First-principles data

N_i in monoclinic HfO2 (total spin moment of 1 μB in the -2 charge state and 0 μB in the -3 charge state) was studied in DD-r²SCAN (remark: one charge is never the lowest (negative U); the same atoms are lower as another defect; the carrier changes its orbital on the way; the host also self-traps holes; from an extrapolated curve; such barriers missed their lab check, and real ones can be far lower), where its ΔE_b for hole capture, q = -3 (classical, from potential energy curves along the configuration coordinate) equals 0.67 eV.